DFT results

formula, symmetry, system, method, remark, result
Al3 B1 C3, "P63cm, no. 185", "antisite carbon on the aluminum sublattice, site 4b at 1/3 2/3 0.03", r2SCAN with HSE06 band edges, -, number of singly occupied orbitals in the +1 charge state 0.00; number of singly occupied orbitals in the 0 charge state 1
calcium tungsten oxide, "I41/a, no. 88", antisite calcium on the tungsten sublattice, r2SCAN with HSE06 band edges, further charges may be stable, number of singly occupied orbitals in the +4 charge state 0.00; number of singly occupied orbitals in the +2 charge state 2; number of singly occupied orbitals in the +1 charge state 1; number of singly occupied orbitals in the 0 charge state 0.00; number of singly occupied orbitals in the -1 charge state 1; number of singly occupied orbitals in the -2 charge state 0.00
ZrSnS3, Pnma, Zr on Sn's site, r2SCAN+rVV10 with HSE06 band edges, further charges may be stable, number of singly occupied orbitals in the +2 charge state 0.00; number of singly occupied orbitals in the +1 charge state 1
Ca2 Sr1 Te3, "Immm, no. 71", interstitial strontium, r2SCAN+rVV10 with HSE06 band edges, further charges may be stable, number of singly occupied orbitals in the +2 charge state 0.00; number of singly occupied orbitals in the +1 charge state 1